DFT results

[HSE06] Ca5Zn2Al (space group Fmmm, no. 69), Hg incorporated on the Zn sublattice, on 1 of 8 sublattice sites: substitution energy = -0.69 eV
[PBEsol] AlB2 (space group P6/mmm), Ga substituting for B, 1 in 48: substitution energy = 3.30 eV
[r2SCAN] NbGaF6 (space group P312, no. 149), Mo incorporated on the Nb sublattice, on 1 of 6 sublattice sites (remark: doubtful: it includes the strain energy of another functional's geometry): substitution energy = 4.30 eV
[HSE06] CuAu-ordered copper indium disulfide (space group P-4m2, no. 115), Ta incorporated on the In sublattice, on 1 of 8 sublattice sites (remark: doubtful: it includes the strain energy of another functional's geometry): substitution energy = 1.26 eV
[HSE06] La2Au3Cu (space group Pmm2, no. 25), Cd incorporated on the Au sublattice (next to 3 Au), on 1 of 12 sublattice sites: substitution energy = 0.67 eV
[SCAN+rVV10] Ga6AlP3As4 (space group Cm, no. 8), Pb incorporated on the Ga sublattice (site 3 of 6), on 1 of 18 sublattice sites (remark: doubtful: it includes the strain energy of another functional's geometry): substitution energy = 2.08 eV
[PBEsol] antiperovskite Sr3SnO, S incorporated on the O sublattice, on 1 of 7 sublattice sites: substitution energy = 2.47 eV
[optB88-vdW] Zr5Te4 (space group I4/m, no. 87), Hf incorporated on the Zr sublattice (7-fold site), on 1 of 15 sublattice sites (remark: doubtful: it includes the strain energy of another functional's geometry): substitution energy = 0.41 eV
[WC] Al4PAs3 (space group P3m1), S substituting for As (site 2 of 3), 1 in 12 (remark: doubtful: it includes the strain energy of another functional's geometry): substitution energy = 0.14 eV
[HSE06] Sr3Ag11 (space group C2/m, no. 12), K incorporated on the Sr sublattice (16-fold site), on 1 of 6 sublattice sites (remark: doubtful): substitution energy = 1.37 eV
[HSE06] AgAlTe2 (space group I-42d), P substituting for Te, 1 in 16 (remark: doubtful: it includes the strain energy of another functional's geometry): substitution energy = 1.55 eV
[HSE06] Cs4AuHCl2 (space group P2/m, no. 10), I incorporated on the Cl sublattice (site 1 of 2), on 1 of 8 sublattice sites: substitution energy = 0.66 eV
[r2SCAN] Sr2SiS4 (space group P2_1/m, no. 11), Te incorporated on the S sublattice (site 2 of 3), on 1 of 16 sublattice sites: substitution energy = 1.31 eV
[r²SCAN+D3(BJ)-ATM] Y2RhSi3 (space group P63/mmc), Ca substituting for Y (next to 12 Si), 1 in 8: substitution energy = 1.08 eV
[r²SCAN+SOC] beta-wolfram, Pt substitutional (12-fold site), on 1 of 32 sublattice sites: substitution energy = -0.40 eV
[MS2] CoAu3Al6 (space group P3m1, no. 156), Cd incorporated on the Au sublattice (next to 7 Al), on 1 of 12 sublattice sites (remark: doubtful: it includes the strain energy of another functional's geometry): substitution energy = 2.05 eV